Computed values

We ran r²SCAN+rVV10 on MeOH adsorbed on α-cristobalite SiO2(101) with 4.9 NH2 per nm² (coverage 0.61 per nm², intact) (remark: not checked against measurements; the surface is metastable, as it has a lower form) and found that its adsorption energy E_ads (negative = exothermic) is -0.61 eV.
We ran rev-vdW-DF2 on the reaction Ta((CH3)3CN)(N(CH3)2)(NH2)* → Ta((CH3)3CN)(HN(CH3)2)(NH)* on N-terminated ε-TaN(10-11) (remark: this method puts whole depositions too far uphill) and found that its energy of reaction with all species adsorbed separately is 0.09 eV.